* ordered In0.5Al0.5Sb (space group P3m1, no. 156): r²SCAN (remark: without LO-TO splitting) top zone-centre optical mode 309 cm^-1
* CrYF6 (space group R-3, no. 148), ε_biax = -4.5% in the (0001) plane, all other strains zero: r2SCAN+rVV10 max. atomic spin moment ms 2.548 μ_B, elastic strain energy -11.24 meV/atom, avg. in-plane stress (+ = tension) 0.955 GPa
* CoFe2Ge (space group P4/mmm, no. 123): r²SCAN (remark: doubtful) elastic constant C44 91.57 GPa, Poisson's ratio (Voigt–Reuss–Hill average) 0.289, polycrystalline P-wave velocity 5.306 km s⁻¹, vt (polycrystal) 2.890 km s⁻¹, elastic-constant Debye temperature TD 416.5 K
* Cu2HgSiSeS2Te (space group Cm), -1% uniaxial strain along [100]: SevenNet-l3i5 (machine-learned potential) (remark: without LO-TO splitting) top zone-centre optical mode 448 cm^-1